Simulation summary

crystal  space group  system  method  remark  density of states within about 0.4 eV of the Fermi level [states/eV per atom]
HfTaPd6  P63/mmc, No. 194  neutral C(i), supercell size: 32 atoms  HSE06 hybrid DFT  -  0.240
La3TiBi5  P63/mcm  Sc substituting for La, 1 in 12  r²SCAN+SOC  doubtful  0.367
SnGe11Si4  P1, No. 1  neutral V(Ge) (site 11 of 11), supercell size: 32 atoms  WC  -  0.188
Sr5InGa5  P-6m2, No. 187  neutral Sr(i), supercell size: 33 atoms  DFT-LDA  -  0.506